DFT results

- a-InGaZnO4 at a low density of 5.53 g/cm³, In atom (bonded to 5 O; 3.62 Å from the defect) at an O vacancy holding two H (charge 0; as two H on metals; the missing O was bonded to 2 In and 2 Zn; nearest metals In at 2.0 Å, Zn at 2.2 Å, In at 2.3 Å, Zn at 2.5 Å and Zn at 3.5 Å): r2SCAN (remark: such values missed their lab check, which had only other elements; a learned potential made the glass; the sign means little, as η is near 1) ¹¹⁵In quadrupole coupling C_Q (eQV_zz/h) -215 MHz, η (EFG) 0.98